crystal & symmetry & theory & result \\
\hline
Br8 In2 Pb3 & C2/m, No. 12 & r²SCAN+rVV10 & electron effective mass for density of states calculations 0.60 m₀; effective conduction band density of states (300 K) 1.2e+19 cm⁻³; energy separation to the next conduction band 0.42 eV; hole mass 0.98 m₀; DOS effective mass m*_DOS (holes) 1.8 m₀; VB effective density of states at 300 K 6.2e+19 cm⁻³ \\
V2O3 & Iba2 & r²SCAN+U & electron effective mass for density of states calculations 2.4 m₀; effective conduction band density of states (300 K) 9.2e+19 cm⁻³; energy of the next same-spin conduction band above the lowest conduction band 0.17 eV; hole mass 28 m₀; DOS effective mass m*_DOS (holes) 20 m₀; VB effective density of states at 300 K 2.2e+21 cm⁻³ \\
Pb2AcFeO6 & R3 & r²SCAN+U & electron effective mass for density of states calculations 0.93 m₀; effective conduction band density of states (300 K) 2.2e+19 cm⁻³; energy of the next same-spin conduction band above the lowest conduction band 0.47 eV; hole mass 2.2 m₀; DOS effective mass m*_DOS (holes) 2.7 m₀; VB effective density of states at 300 K 1.1e+20 cm⁻³ \\
Cd1 Na1 O4 V1 & Cmcm, No. 63 & r2SCAN meta-GGA & electron effective mass for density of states calculations 2.1 m₀; effective conduction band density of states (300 K) 7.7e+19 cm⁻³; energy separation to the next conduction band 0.27 eV; hole mass 3.1 m₀; DOS effective mass m*_DOS (holes) 2.9 m₀; VB effective density of states at 300 K 1.2e+20 cm⁻³ \\
Ag2 Ge1 Mn1 S4 & I-4, No. 82 & r2SCAN meta-GGA & electron effective mass for density of states calculations 0.30 m₀; effective conduction band density of states (300 K) 4e+18 cm⁻³; energy of the next same-spin conduction band above the lowest conduction band 0.41 eV; hole mass 2.9 m₀; DOS effective mass m*_DOS (holes) 6.9 m₀; VB effective density of states at 300 K 4.6e+20 cm⁻³ \\
Bi2 Pb3 Te6 & R-3m, No. 166 & r²SCAN+rVV10 & electron effective mass for density of states calculations 0.40 m₀; effective conduction band density of states (300 K) 6.3e+18 cm⁻³; energy separation to the next conduction band 0.09 eV; hole mass 0.23 m₀; DOS effective mass m*_DOS (holes) 0.25 m₀; VB effective density of states at 300 K 3.2e+18 cm⁻³ \\
In1 K1 Te2 & I4/mcm, No. 140 & r²SCAN+rVV10 & electron effective mass for density of states calculations 0.30 m₀; effective conduction band density of states (300 K) 4e+18 cm⁻³; energy separation to the next conduction band 1.93 eV; hole mass 0.69 m₀; DOS effective mass m*_DOS (holes) 1.9 m₀; VB effective density of states at 300 K 6.6e+19 cm⁻³ \\
Al12 Bi2 O27 Sr6 & R3, No. 146 & r2SCAN meta-GGA & electron effective mass for density of states calculations 2.9 m₀; effective conduction band density of states (300 K) 1.2e+20 cm⁻³; energy separation to the next conduction band 0.01 eV; hole mass 11 m₀; DOS effective mass m*_DOS (holes) 10 m₀; VB effective density of states at 300 K 8e+20 cm⁻³ \\
Bi1 F1 O3 S1 & P21/m, No. 11 & r2SCAN meta-GGA & electron effective mass for density of states calculations 2.0 m₀; effective conduction band density of states (300 K) 7.3e+19 cm⁻³; energy separation to the next conduction band 0.06 eV; hole mass 2.2 m₀; DOS effective mass m*_DOS (holes) 4.5 m₀; VB effective density of states at 300 K 2.4e+20 cm⁻³ \\
Ag2 Nb1 S6 V2 & P-1, No. 2 & r2SCAN meta-GGA & electron effective mass for density of states calculations 3.2 m₀; effective conduction band density of states (300 K) 1.4e+20 cm⁻³; energy of the next same-spin conduction band above the lowest conduction band 0.01 eV; hole mass 1.4 m₀; DOS effective mass m*_DOS (holes) 1.3 m₀; VB effective density of states at 300 K 3.6e+19 cm⁻³ \\
Ba2CrH7 & C2/c & r2SCAN meta-GGA & electron effective mass for density of states calculations 10 m₀; effective conduction band density of states (300 K) 8e+20 cm⁻³; energy of the next same-spin conduction band above the lowest conduction band 0.00 eV; hole mass 38 m₀; DOS effective mass m*_DOS (holes) 16 m₀; VB effective density of states at 300 K 1.5e+21 cm⁻³ \\
K2 Pd1 Se1 Te1 & Imm2, No. 44 & r²SCAN+rVV10 & electron effective mass for density of states calculations 2.2 m₀; effective conduction band density of states (300 K) 8.2e+19 cm⁻³; energy separation to the next conduction band 2.69 eV; hole mass 0.85 m₀; DOS effective mass m*_DOS (holes) 3.8 m₀; VB effective density of states at 300 K 1.8e+20 cm⁻³ \\
C2H8ClN5O & P-1, No. 2 & r²SCAN+rVV10 & electron effective mass for density of states calculations 12 m₀; effective conduction band density of states (300 K) 1.1e+21 cm⁻³; energy separation to the next conduction band 0.00 eV; hole mass 5.5 m₀; DOS effective mass m*_DOS (holes) 10 m₀; VB effective density of states at 300 K 8e+20 cm⁻³ \\
NaGaI2 & P4/mmm & r²SCAN+rVV10 & electron effective mass for density of states calculations 0.51 m₀; effective conduction band density of states (300 K) 9e+18 cm⁻³; energy separation to the next conduction band 0.18 eV; hole mass 0.23 m₀; DOS effective mass m*_DOS (holes) 0.35 m₀; VB effective density of states at 300 K 5.2e+18 cm⁻³ \\
MgV2O4 & P1 & r²SCAN+U & electron effective mass for density of states calculations 3.0 m₀; effective conduction band density of states (300 K) 1.3e+20 cm⁻³; energy of the next same-spin conduction band above the lowest conduction band 0.16 eV; energy offset to the CBM of the other spin channel 0.08 eV; hole mass 12 m₀; DOS effective mass m*_DOS (holes) 6.4 m₀ \\
K2Na4Fe2O5 & P42/mnm & r²SCAN+U & electron effective mass for density of states calculations 0.67 m₀; effective conduction band density of states (300 K) 1.4e+19 cm⁻³; energy of the next same-spin conduction band above the lowest conduction band 1.11 eV; hole mass 8.7 m₀; DOS effective mass m*_DOS (holes) 12 m₀; VB effective density of states at 300 K 1e+21 cm⁻³ \\
H5 Li7 O1 & Cmcm, No. 63 & r2SCAN meta-GGA & electron effective mass for density of states calculations 1.5 m₀; effective conduction band density of states (300 K) 4.7e+19 cm⁻³; energy separation to the next conduction band 0.72 eV; hole mass 1.8 m₀; DOS effective mass m*_DOS (holes) 9.9 m₀; VB effective density of states at 300 K 7.8e+20 cm⁻³ \\
In3ICl2 & I4/mmm & r²SCAN+rVV10 & electron effective mass for density of states calculations 0.90 m₀; effective conduction band density of states (300 K) 2.1e+19 cm⁻³; energy separation to the next conduction band 0.40 eV; hole mass 0.24 m₀; DOS effective mass m*_DOS (holes) 0.82 m₀; VB effective density of states at 300 K 1.9e+19 cm⁻³ \\
Br6 Cs1 Pb2 Tl1 & R3, No. 146 & r²SCAN+rVV10 & electron effective mass for density of states calculations 1.8 m₀; effective conduction band density of states (300 K) 6.1e+19 cm⁻³; energy separation to the next conduction band 0.01 eV; hole mass 0.37 m₀; DOS effective mass m*_DOS (holes) 0.36 m₀; VB effective density of states at 300 K 5.4e+18 cm⁻³ \\
C12H7Br3O & P-1, No. 2 & r²SCAN+rVV10 & electron effective mass for density of states calculations 4.4 m₀; effective conduction band density of states (300 K) 2.3e+20 cm⁻³; energy separation to the next conduction band 0.15 eV; hole mass 10 m₀; DOS effective mass m*_DOS (holes) 8.4 m₀; VB effective density of states at 300 K 6.1e+20 cm⁻³ \\
C10H9BrN4S & P-1 & r²SCAN+rVV10 & electron effective mass for density of states calculations 5.7 m₀; effective conduction band density of states (300 K) 3.4e+20 cm⁻³; energy separation to the next conduction band 0.00 eV; hole mass 8.0 m₀; DOS effective mass m*_DOS (holes) 9.2 m₀; VB effective density of states at 300 K 7e+20 cm⁻³ \\
C5H8N2O5 & P-1, No. 2 & r²SCAN+rVV10 & electron effective mass for density of states calculations 10 m₀; effective conduction band density of states (300 K) 8.2e+20 cm⁻³; energy separation to the next conduction band 0.08 eV; hole mass 6.5 m₀; DOS effective mass m*_DOS (holes) 8.4 m₀; VB effective density of states at 300 K 6.1e+20 cm⁻³ \\
Ag2SnSe3 & Fdd2 & r²SCAN+rVV10 & electron effective mass for density of states calculations 0.14 m₀; effective conduction band density of states (300 K) 1.3e+18 cm⁻³; energy separation to the next conduction band 0.89 eV; hole mass 1.1 m₀; DOS effective mass m*_DOS (holes) 1.8 m₀; VB effective density of states at 300 K 6e+19 cm⁻³ \\
Cr1 F6 Fr3 & Fm-3m, No. 225 & r²SCAN+U & electron effective mass for density of states calculations 6.1 m₀; effective conduction band density of states (300 K) 3.8e+20 cm⁻³; energy of the next same-spin conduction band above the lowest conduction band 0.00 eV; energy offset to the CBM of the other spin channel 0.16 eV; DOS effective mass m*_DOS (holes) 46 m₀; VB effective density of states at 300 K 7.9e+21 cm⁻³ \\
C3H4N4Na2O7 & C2/c & r²SCAN+rVV10 & electron effective mass for density of states calculations 13 m₀; effective conduction band density of states (300 K) 1.2e+21 cm⁻³; energy separation to the next conduction band 0.00 eV; DOS effective mass m*_DOS (holes) 23 m₀; VB effective density of states at 300 K 2.7e+21 cm⁻³; splitting of the top two valence bands 0.00 eV \\
In2 O6 Rb3 Tl1 & C2/m, No. 12 & r2SCAN meta-GGA & electron effective mass for density of states calculations 0.33 m₀; effective conduction band density of states (300 K) 4.7e+18 cm⁻³; energy separation to the next conduction band 3.13 eV; hole mass 4.0 m₀; DOS effective mass m*_DOS (holes) 10 m₀; VB effective density of states at 300 K 8.2e+20 cm⁻³ \\
Bi1 Np3 Rb4 S8 & R-3m, No. 166 & r²SCAN+rVV10 & electron effective mass for density of states calculations 0.70 m₀; effective conduction band density of states (300 K) 1.5e+19 cm⁻³; energy of the next same-spin conduction band above the lowest conduction band 0.00 eV; energy offset to the CBM of the other spin channel 0.24 eV; hole mass 1.7 m₀; DOS effective mass m*_DOS (holes) 2.4 m₀ \\
Fr1 Li1 O3 Pb1 & P21/m, No. 11 & r2SCAN meta-GGA & electron effective mass for density of states calculations 0.39 m₀; effective conduction band density of states (300 K) 6.1e+18 cm⁻³; energy separation to the next conduction band 1.43 eV; hole mass 3.6 m₀; DOS effective mass m*_DOS (holes) 6.4 m₀; VB effective density of states at 300 K 4.1e+20 cm⁻³ \\
Ca1 Co1 O6 Sr3 & R-3c, No. 167 & r²SCAN+U & electron effective mass for density of states calculations 5.6 m₀; effective conduction band density of states (300 K) 3.3e+20 cm⁻³; energy of the next same-spin conduction band above the lowest conduction band 0.00 eV; energy offset to the CBM of the other spin channel 0.08 eV; hole mass 3.3 m₀; DOS effective mass m*_DOS (holes) 2.0 m₀ \\
Rb4BeAs2 & R-3m & r²SCAN+rVV10 & electron effective mass for density of states calculations 0.29 m₀; effective conduction band density of states (300 K) 3.9e+18 cm⁻³; energy separation to the next conduction band 1.69 eV; hole mass 2.7 m₀; DOS effective mass m*_DOS (holes) 5.7 m₀; VB effective density of states at 300 K 3.4e+20 cm⁻³ \\
Cs2NaVSe4 & P21/m & r²SCAN+rVV10 & electron effective mass for density of states calculations 6.1 m₀; effective conduction band density of states (300 K) 3.7e+20 cm⁻³; energy separation to the next conduction band 0.00 eV; hole mass 1.2 m₀; DOS effective mass m*_DOS (holes) 2.6 m₀; VB effective density of states at 300 K 1e+20 cm⁻³ \\
C10H4ClNO2S2 & Pnma, No. 62 & r²SCAN+rVV10 & electron effective mass for density of states calculations 5.5 m₀; effective conduction band density of states (300 K) 3.2e+20 cm⁻³; energy separation to the next conduction band 0.00 eV; hole mass 2.3 m₀; DOS effective mass m*_DOS (holes) 2.1 m₀; VB effective density of states at 300 K 7.8e+19 cm⁻³ \\